First-principles data

We ran G0W0@HSE06 on Ga3AlSb4 (space group P-43m) (start: HSE06, carriers: holes) and found that its m_h* (G0W0, lightest direction) is 0.31 m₀, its hole mass m_h at the G_0W_0 level (max. over directions) is 0.31 m₀, its assured hole density-of-states effective mass (G0W0) is 0.50 m₀, its N_v*K* (holes, G_0W_0) is 2.0 and its assured G₀W₀ valence-band complexity factor is 2.0. We ran G0W0@r2SCAN on In5As3Se3 (space group Cm) (start: r²SCAN, carriers: holes) and found that its m_h* (G0W0, lightest direction) is 0.22 m₀, its hole mass m_h at the G_0W_0 level (max. over directions) is 2.05 m₀, its assured hole density-of-states effective mass (G0W0) is 0.48 m₀, its N_v*K* (holes, G_0W_0) is 1.4 and its assured G₀W₀ valence-band complexity factor is 1.4. We ran G0W0@r2SCAN on gallium(II) sulfide (space group R-3m) (start: r²SCAN, carriers: holes) and found that its m_h* (G0W0, lightest direction) is 0.20 m₀, its hole mass m_h at the G_0W_0 level (max. over directions) is 2.32 m₀, its assured hole density-of-states effective mass (G0W0) is 1.07 m₀, its N_v*K* (holes, G_0W_0) is 3.0 and its assured G₀W₀ valence-band complexity factor is 3.0.